Calculated properties

- Ta3Al (space group Pm-3n), Zr substituting for Ta, 1 in 24: DFT (r2SCAN) average DOS within approximately ±0.4 eV of the Fermi level 1.120 states/eV per atom